{"formula": "Rb3TlTe2O8", "sg": "P-3m1", "xc": "r²SCAN", "mean atomic volume [A^3/atom]": 20.9}
{"formula": "Zr3Bi2", "sg": "Pnma", "xc": "r2SCAN+rVV10", "mean atomic volume [A^3/atom]": 24.8}